Computed values

| compound | case | method | remark | total electron-impact ionization cross section at 100 eV [Å²] | total electron-impact ionization cross section at 200 eV [Å²] | total electron-impact ionization cross section at 500 eV [Å²] | total electron-impact ionization cross section at 1000 eV [Å²] |
|---|---|---|---|---|---|---|---|
| gaseous TiO(OH)2 | name: dihydroxooxotitanium | binary-encounter-Bethe (BEB) theory on Hartree-Fock orbitals with an ωB97M-V threshold | not checked against measurements; its ionization threshold is unsure; Hartree-Fock's electronic state may differ from DFT's | 8.21 | 7.12 | 4.49 | 2.81 |